rev-vdW-DF2 run on a parallel bilayer of MoS2 sliding from AbA BcB to AbA CaC stacking, under a vertical pressure of 2 GPa, sites lettered from the bottom, anions in capitals (remark: not checked against measurements) finished: peak interlayer shear stress = 900 MPa